Simulation summary

PBE+rVV10L run on Pt2MgCoO4 [P2/m] (remark: doubtful: the average over energy may be far from the value at the Fermi level itself, and can even change the other way) finished: density of states within about 0.2 eV of the Fermi level = 0.595 states/eV per atom